Relaxed structures from a DFT study of the P vacancy at the In core of the 30° Shockley partial in InP (F-43m)

They can include metastable forms and reference structures, such as a clean host or a free molecule. Learned potentials proposed many of the starting structures, and made any amorphous part.

The defect in the dipole's cell (In288P287, charge -1), relaxed in r2SCAN:
575
Lattice="22.3452 -20.4671 0.9988 21.172 20.4671 -0.9253 0 0 16.707" pbc="T T T"
In 27.558 7.197 -0.259
P 27.514 9.759 -0.252
In 29.906 10.635 -0.336
In 15.413 10.657 -0.283
P 15.437 13.213 -0.267
P 17.892 6.396 -0.235
P 25.147 6.363 -0.197
In 20.314 7.229 -0.194
P 20.279 9.785 -0.202
In 22.694 10.626 -0.196
In 17.866 14.049 -0.164
In 25.1 14.029 -0.187
P 22.693 13.183 -0.15
P 25.126 16.586 -0.101
In 15.86 0.452 0.025
P 17.982 16.603 -0.027
In 20.397 17.468 -0.024
P 13.523 -0.475 0.135
In 13.546 -3.031 0.291
In 32.983 -6.315 0.417
P 33.044 -3.747 0.432
In 11.171 -6.568 0.488
P 11.224 -4.051 0.498
P 8.732 -7.288 0.627
In 6.342 -3.008 0.746
In 35.462 -2.956 0.945
P 6.395 -0.443 0.876
In 4.061 0.469 1.004
P 42.974 -0.439 1.121
In 40.58 0.429 1.194
P 35.644 -0.402 1.318
P 4.408 3.004 1.251
In 6.859 3.838 1.305
P 6.922 6.393 1.413
In 35.931 3.897 1.543
P 9.978 -0.636 1.633
P 35.97 6.449 1.572
In 9.359 7.22 1.603
In 11.798 10.683 1.638
P 11.892 2.929 1.709
P 33.531 3.122 1.697
P 14.233 6.407 1.732
In 31.146 7.281 1.709
P 31.127 9.83 1.738
In 14.299 3.848 1.827
P 28.77 6.359 1.822
In 16.662 7.242 1.842
P 16.641 9.798 1.816
In 26.312 10.613 1.846
P 26.442 2.948 1.942
P 19.185 2.983 1.945
In 28.848 3.79 1.867
P 21.524 6.377 1.902
In 23.94 7.216 1.892
P 23.9 9.775 1.89
In 19.064 10.637 1.884
P 19.078 13.194 1.929
P 26.3 13.173 1.888
In 21.495 14.041 1.949
P 31.285 -0.46 1.982
In 26.609 0.389 2.039
In 21.604 3.821 1.96
In 23.978 17.463 2.02
P 24.197 -0.447 2.087
In 12.246 0.418 2.138
In 19.354 0.432 2.121
P 21.57 16.599 2.062
P 21.962 -3.83 2.237
In 24.395 -2.999 2.218
P 16.949 -0.418 2.176
P 19.537 -17.476 2.318
In 21.941 -16.615 2.263
P 22.01 -14.056 2.34
In 24.425 -13.205 2.34
In 22.002 -6.385 2.324
P 29.255 -3.843 2.321
In 17.102 -2.973 2.289
In 33.528 0.652 2.347
In 17.202 -13.187 2.407
P 17.203 -10.631 2.43
P 24.448 -10.647 2.365
In 19.612 -9.787 2.374
In 26.871 -9.799 2.402
P 19.587 -7.229 2.352
P 26.867 -7.243 2.362
In 14.748 -6.4 2.447
In 29.299 -6.397 2.423
P 14.708 -3.842 2.405
In 31.671 -2.955 2.399
P 31.727 -10.676 2.537
In 9.959 -3.102 2.481
In 12.371 -9.819 2.573
P 12.352 -7.267 2.613
P 34.167 -7.217 2.562
In 7.526 -6.44 2.725
In 36.598 -6.404 2.837
P 7.554 -3.886 2.786
In 7.824 0.43 2.807
P 36.688 -3.85 3.012
In 39.121 -3.008 3.069
P 2.981 -0.443 3.113
In 0.592 0.435 3.18
P 39.383 -0.456 3.264
In 36.989 0.373 3.379
P 8.134 2.929 3.377
P 37.103 2.961 3.591
In 10.591 3.732 3.737
P 10.582 6.313 3.714
In 34.771 7.271 3.677
P 13.004 9.785 3.75
In 32.386 3.978 3.811
P 32.345 6.51 3.801
In 13.001 7.218 3.817
In 29.922 10.651 3.838
P 17.88 6.385 3.947
In 27.567 7.209 3.918
P 27.526 9.772 3.923
In 15.427 10.64 3.905
P 15.453 13.2 3.945
P 15.522 2.985 3.957
P 30.043 2.958 3.962
In 17.953 3.827 4.018
In 25.234 3.806 4.024
P 25.156 6.366 3.975
In 20.304 7.226 3.985
P 20.275 9.785 3.978
In 22.693 10.629 3.983
P 22.702 13.191 4.031
In 17.875 14.041 4.029
In 25.114 14.044 3.991
In 30.136 0.378 4.107
P 22.825 2.965 4.052
P 25.182 16.607 4.085
P 27.744 -0.46 4.182
P 20.592 -0.434 4.192
In 15.663 0.438 4.226
In 22.995 0.412 4.169
P 17.946 16.597 4.168
In 20.362 17.46 4.16
P 23.134 -17.474 4.35
In 25.553 -16.611 4.348
In 20.732 -2.987 4.317
In 18.32 -16.627 4.414
P 25.63 -14.055 4.434
In 20.797 -13.208 4.434
In 23.227 -9.798 4.448
P 23.208 -7.241 4.421
In 18.374 -6.389 4.44
In 25.633 -6.404 4.436
P 18.324 -3.833 4.366
P 25.569 -3.849 4.351
In 27.994 -3.004 4.376
P 13.223 -0.429 4.364
P 18.389 -14.062 4.483
In 28.054 -13.205 4.494
P 20.811 -10.646 4.461
P 28.091 -10.645 4.503
In 15.998 -9.796 4.529
P 15.971 -7.243 4.517
P 30.533 -7.224 4.542
In 13.476 -2.981 4.474
P 13.598 -10.651 4.629
In 30.522 -9.793 4.608
In 32.954 -6.312 4.618
P 32.999 -3.731 4.556
In 11.109 -6.36 4.676
P 11.057 -3.766 4.692
P 8.728 -7.26 4.804
In 6.426 -3.002 4.92
P 6.739 -0.443 5.003
In 35.456 -2.976 5.088
In 4.292 0.423 5.149
In 33.599 0.645 5.145
P 42.887 -0.446 5.309
In 40.496 0.426 5.398
P 4.445 2.978 5.419
P 35.847 -0.472 5.51
In 6.882 3.816 5.463
P 6.931 6.376 5.576
In 35.953 3.89 5.695
P 35.974 6.442 5.751
In 9.362 7.209 5.773
In 11.792 10.668 5.817
P 11.841 2.891 5.919
P 33.566 3.101 5.871
P 14.223 6.373 5.939
In 31.139 7.286 5.908
P 31.125 9.833 5.919
In 14.273 3.808 6.026
In 28.832 3.795 6.045
P 28.763 6.363 6.007
In 16.652 7.229 6.026
P 16.635 9.791 6.012
In 26.31 10.607 6.02
P 19.193 2.978 6.117
P 26.425 2.959 6.125
In 21.61 3.816 6.134
P 21.526 6.373 6.075
In 23.942 7.209 6.065
P 23.9 9.767 6.064
In 19.06 10.633 6.068
P 19.075 13.192 6.123
P 26.294 13.164 6.068
In 21.492 14.043 6.128
P 31.476 -0.393 6.189
P 21.547 16.602 6.242
In 23.963 17.471 6.184
P 16.972 -0.429 6.271
P 24.16 -0.448 6.287
In 19.372 0.426 6.256
In 26.559 0.405 6.263
In 21.921 -16.619 6.443
P 21.913 -3.841 6.427
In 17.109 -2.983 6.445
In 24.326 -3 6.417
P 19.514 -17.481 6.494
P 21.998 -14.06 6.518
In 24.412 -13.201 6.519
P 24.441 -10.644 6.54
P 19.57 -7.237 6.534
P 26.86 -7.24 6.539
In 21.983 -6.396 6.501
P 14.714 -3.852 6.531
P 29.251 -3.823 6.494
In 17.203 -13.191 6.584
P 17.197 -10.635 6.615
In 19.604 -9.793 6.554
In 26.865 -9.799 6.582
In 14.755 -6.409 6.605
In 29.289 -6.384 6.611
In 31.675 -2.918 6.574
In 12.104 0.409 6.561
P 31.724 -10.688 6.716
In 12.37 -9.826 6.71
P 12.356 -7.275 6.703
P 34.166 -7.235 6.723
In 7.52 -6.455 6.913
In 9.925 -3.102 6.921
In 36.586 -6.401 7.033
P 7.526 -3.907 7.008
P 36.628 -3.847 7.206
P 3.003 -0.433 7.203
In 7.681 0.447 7.236
In 39.066 -3.001 7.258
In 0.605 0.428 7.299
P 39.312 -0.446 7.484
In 36.916 0.445 7.633
P 8.091 2.966 7.58
P 9.933 -0.627 7.744
P 37.097 3.003 7.779
In 10.561 3.752 7.936
P 10.574 6.329 7.896
In 34.756 7.275 7.851
In 32.363 3.885 7.965
P 32.349 6.444 7.968
In 12.99 7.244 8.005
P 12.985 9.817 7.95
In 29.905 10.637 8.018
P 30.014 2.938 8.143
P 15.555 2.984 8.136
P 17.893 6.393 8.123
In 27.554 7.202 8.101
P 27.513 9.762 8.102
In 15.414 10.658 8.093
P 22.816 2.961 8.237
In 17.972 3.841 8.189
In 25.227 3.803 8.216
P 25.145 6.362 8.158
In 20.315 7.227 8.16
P 20.28 9.782 8.154
In 22.695 10.623 8.158
P 15.426 13.221 8.151
P 22.692 13.18 8.207
In 25.099 14.026 8.167
In 17.854 14.055 8.213
P 27.799 -0.446 8.338
In 30.231 0.369 8.281
P 25.127 16.583 8.257
In 20.329 17.464 8.347
P 20.541 -0.433 8.383
In 15.862 0.45 8.38
In 22.952 0.405 8.366
P 17.886 16.611 8.369
P 23.136 -17.481 8.516
In 25.557 -16.619 8.507
P 25.541 -3.85 8.517
In 20.711 -2.986 8.515
In 27.957 -2.994 8.531
P 13.524 -0.475 8.489
In 18.325 -16.626 8.601
P 25.628 -14.063 8.599
In 20.792 -13.211 8.615
P 20.807 -10.652 8.638
In 23.22 -9.805 8.626
P 23.19 -7.249 8.593
In 18.36 -6.388 8.623
In 25.606 -6.405 8.603
P 18.298 -3.829 8.553
In 13.551 -3.031 8.645
P 18.386 -14.063 8.663
In 28.057 -13.225 8.66
P 28.084 -10.663 8.676
In 15.979 -9.795 8.708
P 15.951 -7.236 8.7
P 30.518 -7.23 8.718
P 32.969 -3.768 8.707
P 13.57 -10.632 8.806
In 30.509 -9.796 8.781
In 11.173 -6.568 8.843
In 32.961 -6.342 8.775
P 11.228 -4.051 8.851
P 8.734 -7.286 8.98
In 6.342 -3.008 9.102
P 6.394 -0.444 9.233
In 35.388 -2.943 9.295
In 4.058 0.465 9.36
P 42.954 -0.446 9.475
In 40.554 0.41 9.552
P 4.407 3 9.607
P 35.636 -0.403 9.664
In 6.858 3.835 9.659
P 6.918 6.39 9.769
In 35.908 3.868 9.886
P 35.96 6.425 9.921
P 9.979 -0.636 9.987
P 33.512 3.073 10.042
In 9.356 7.216 9.957
In 11.762 10.729 10.018
P 11.893 2.929 10.066
P 14.238 6.401 10.111
In 31.144 7.281 10.059
P 31.127 9.829 10.089
In 14.301 3.844 10.19
In 28.841 3.797 10.24
P 28.766 6.364 10.182
In 16.666 7.241 10.201
In 23.94 7.215 10.247
P 16.646 9.798 10.181
P 23.903 9.773 10.243
In 19.067 10.639 10.241
In 26.312 10.615 10.2
P 26.304 13.174 10.24
P 19.186 2.977 10.299
P 26.436 2.95 10.306
In 21.603 3.818 10.316
P 21.526 6.374 10.255
P 19.077 13.196 10.293
In 21.492 14.041 10.305
P 31.317 -0.685 10.367
In 26.596 0.39 10.427
P 21.554 16.599 10.406
In 23.965 17.465 10.368
P 24.186 -0.45 10.454
P 16.949 -0.422 10.531
In 12.247 0.418 10.493
In 19.354 0.427 10.478
In 21.927 -16.629 10.617
P 29.115 -3.902 10.641
P 21.94 -3.837 10.609
In 17.105 -2.976 10.647
In 24.365 -3.002 10.621
P 19.523 -17.493 10.671
P 21.995 -14.071 10.694
In 24.409 -13.224 10.694
P 24.421 -10.67 10.717
In 19.603 -9.795 10.729
P 26.785 -7.286 10.704
P 19.578 -7.238 10.707
In 21.992 -6.393 10.684
In 33.493 0.591 10.714
In 17.19 -13.2 10.76
P 17.195 -10.642 10.784
In 26.841 -9.833 10.753
In 14.749 -6.402 10.802
In 29.194 -6.447 10.773
P 14.71 -3.844 10.761
In 31.605 -3.326 10.826
In 9.962 -3.101 10.834
P 31.714 -10.681 10.893
In 12.371 -9.822 10.926
P 34.1 -7.161 10.947
P 12.354 -7.269 10.967
In 7.529 -6.44 11.078
P 7.559 -3.887 11.138
In 36.525 -6.346 11.223
In 7.827 0.433 11.161
P 36.448 -3.795 11.49
In 38.952 -3.012 11.471
P 2.972 -0.442 11.467
In 0.579 0.43 11.533
P 39.361 -0.468 11.625
In 36.976 0.379 11.739
P 8.137 2.933 11.731
P 37.097 2.968 11.94
In 34.771 7.264 12.026
In 10.593 3.74 12.092
In 32.379 3.971 12.143
P 10.583 6.323 12.069
P 32.343 6.505 12.147
P 12.989 9.827 12.111
In 12.992 7.252 12.178
In 29.923 10.651 12.192
P 30.054 2.912 12.302
P 15.525 2.98 12.315
P 17.886 6.381 12.3
P 25.155 6.369 12.332
In 20.308 7.224 12.338
In 27.564 7.216 12.273
P 20.282 9.782 12.329
P 27.525 9.777 12.278
In 22.697 10.629 12.335
In 15.418 10.667 12.253
P 15.428 13.224 12.295
In 25.119 14.045 12.342
In 30.176 0.312 12.419
P 22.822 2.965 12.41
In 17.956 3.824 12.372
In 25.229 3.809 12.385
P 22.709 13.19 12.38
In 17.854 14.05 12.384
P 25.187 16.609 12.426
P 27.765 -0.485 12.539
In 22.989 0.412 12.534
P 17.919 16.607 12.502
In 20.34 17.465 12.497
P 20.589 -0.437 12.552
In 15.663 0.435 12.582
P 23.129 -17.478 12.703
In 25.547 -16.615 12.702
In 32.669 -5.85 12.681
P 18.323 -3.836 12.728
P 25.605 -3.846 12.726
In 20.731 -2.989 12.692
P 13.223 -0.43 12.719
In 18.312 -16.625 12.764
P 18.386 -14.061 12.836
P 25.623 -14.06 12.787
In 20.793 -13.207 12.788
In 28.047 -13.209 12.849
P 20.809 -10.646 12.816
In 23.224 -9.799 12.806
P 23.203 -7.242 12.78
In 18.376 -6.391 12.799
In 25.627 -6.401 12.805
In 13.476 -2.982 12.828
In 28.062 -3.033 12.795
P 28.077 -10.653 12.853
In 15.997 -9.798 12.883
P 15.972 -7.245 12.873
P 30.465 -7.236 12.863
P 13.598 -10.657 12.981
In 30.505 -9.789 12.958
In 11.111 -6.36 13.029
P 11.058 -3.766 13.045
P 8.73 -7.26 13.157
In 6.429 -3 13.267
P 6.74 -0.44 13.355
In 4.293 0.428 13.499
In 33.626 0.702 13.509
In 35.167 -2.909 13.695
P 42.877 -0.442 13.664
In 40.484 0.431 13.752
P 4.449 2.983 13.771
In 6.886 3.827 13.817
P 35.867 -0.416 13.89
P 6.939 6.39 13.93
In 35.965 3.906 14.048
P 35.982 6.456 14.105
In 9.37 7.239 14.124
In 11.759 10.838 14.118
P 33.571 3.147 14.216
P 11.841 2.895 14.272
P 14.225 6.38 14.283
In 31.142 7.283 14.257
P 16.638 9.792 14.347
P 31.126 9.831 14.271
In 14.271 3.814 14.376
In 28.84 3.789 14.37
P 21.527 6.375 14.43
P 28.766 6.359 14.351
In 16.654 7.233 14.372
In 23.942 7.213 14.42
P 23.901 9.771 14.419
In 19.062 10.632 14.413
In 26.31 10.61 14.375
P 26.295 13.167 14.422
P 31.54 -0.452 14.479
P 19.193 2.979 14.472
P 26.432 2.954 14.474
In 21.609 3.819 14.489
P 19.084 13.19 14.458
In 21.498 14.045 14.473
In 23.975 17.474 14.523
P 24.17 -0.452 14.642
P 16.971 -0.431 14.627
In 19.369 0.428 14.612
In 26.572 0.396 14.602
P 21.564 16.604 14.563
In 32.318 -2.935 14.7
P 19.511 -17.474 14.844
In 21.92 -16.613 14.794
P 21.943 -3.834 14.793
P 29.563 -3.769 14.796
In 17.105 -2.984 14.802
In 24.368 -3.005 14.791
P 22.002 -14.052 14.871
In 17.209 -13.18 14.938
In 24.416 -13.191 14.872
P 24.453 -10.632 14.894
In 19.612 -9.785 14.911
In 26.879 -9.776 14.935
P 19.581 -7.229 14.893
P 26.887 -7.216 14.896
P 34.057 -7.036 14.924
In 21.996 -6.389 14.866
In 29.315 -6.317 14.943
P 14.71 -3.853 14.887
In 12.103 0.412 14.915
P 17.203 -10.626 14.97
In 14.755 -6.409 14.959
P 31.731 -10.654 15.061
In 12.372 -9.828 15.062
P 12.356 -7.276 15.056
In 7.522 -6.455 15.266
In 9.923 -3.1 15.274
In 36.515 -6.359 15.36
P 7.525 -3.906 15.358
P 36.694 -3.818 15.573
In 39.103 -2.978 15.617
P 3.007 -0.429 15.552
In 0.61 0.436 15.646
In 7.682 0.451 15.587
P 39.319 -0.424 15.851
P 8.093 2.971 15.933
In 36.926 0.485 16.001
P 9.933 -0.626 16.097
P 37.109 3.038 16.142
P 10.575 6.341 16.244
In 34.761 7.282 16.204
P 12.975 9.853 16.235
In 10.562 3.763 16.286
In 32.37 3.899 16.316
P 32.353 6.456 16.323
In 12.985 7.274 16.33
In 30.238 0.375 16.52
P 30.024 2.943 16.465
P 15.555 2.986 16.484
In 17.97 3.845 16.542
P 22.819 2.965 16.589
In 25.232 3.804 16.56
P 27.824 -0.462 16.664
P 20.545 -0.429 16.735
In 22.957 0.409 16.712
In 28.149 -3.009 16.821
P 23.14 -17.473 16.865
In 25.561 -16.611 16.857
P 18.301 -3.825 16.906
P 25.671 -3.828 16.86
In 20.714 -2.982 16.864
In 18.339 -16.607 16.955
P 25.635 -14.053 16.951
P 18.399 -14.046 17.016
In 20.805 -13.196 16.969
In 28.063 -13.212 17.012
P 20.824 -10.636 16.993
P 28.096 -10.648 17.029
In 23.239 -9.787 16.982
P 23.226 -7.23 16.954
In 18.363 -6.383 16.978
In 25.65 -6.383 16.966
In 15.983 -9.79 17.063
In 30.52 -9.776 17.132
P 15.953 -7.232 17.055
P 30.544 -7.211 17.058
P 13.573 -10.625 17.16
